DFT results

| compound | symmetry | system | method | remark | result |
|---|---|---|---|---|---|
| LaAuO2 | No. 58 | - | DFT-r2SCAN | doubtful | directional harmonic mean hole mass ⟨1/m_h*⟩⁻¹ 1.034 m_e |
| Cd2Pb2SSe2Te | No. 38 | - | DFT-PBEsol | - | directional harmonic mean hole mass ⟨1/m_h*⟩⁻¹ 0.562 m_e |
| wurtzite-stannite Cu2ZnGeS4 | - | ε = +1.6% along [010], all other strain components zero | DFT-r2SCAN | - | directional harmonic mean hole mass ⟨1/m_h*⟩⁻¹ 0.523 m_e; strain energy E_s 1.700 meV per atom; σ (uniaxial, tension positive) 2.071 GPa |
| GeP4S7 | No. 164 | - | GLLB-SC | - | directional harmonic mean hole mass ⟨1/m_h*⟩⁻¹ 0.489 m_e |
| KPbCoH6 | No. 8 | - | DFT-r2SCAN | doubtful | directional harmonic mean hole mass ⟨1/m_h*⟩⁻¹ 2.665 m_e |
| C10H8Cl2F2N2Pt | No. 2 | pressurized to 0.5 GPa | rVV10 | doubtful | directional harmonic mean hole mass ⟨1/m_h*⟩⁻¹ 8.496 m_e |
| Pb2SnZnS4 | No. 6 | pressurized to 2 GPa | DFT-PBEsol | - | directional harmonic mean hole mass ⟨1/m_h*⟩⁻¹ 0.453 m_e |
| Tl2H4AsPO8 | No. 5 | - | DFT-r2SCAN | doubtful | directional harmonic mean hole mass ⟨1/m_h*⟩⁻¹ 2.475 m_e |